Simulation summary

compound; functional; remark; adatom–substrate atom exchange barrier [eV]
Rh monomer on Mo(100); r²SCAN+rVV10; "this method missed its lab check on barriers; probably depends on the cell's size; the slab's magnetism may be an artefact"; 1.117
one Cu atom adsorbed on two Pd monolayers grown pseudomorphically on W(110); GGA-PBEsol; "not checked against measurements; probably depends on the cell's size; the added element's arrangement is assumed"; 0.813
a single Ir adatom on fcc Co(100); r²SCAN+rVV10; "this method missed its lab check on barriers; probably depends on the cell's size"; 1.806
a single Cu adatom on one layer of pseudomorphic Pd on Cu(100); RPBE; "not checked against measurements; the adatom is partly embedded, or the surface buckles under it; probably depends on the cell's size; the added element's arrangement is assumed"; 1.021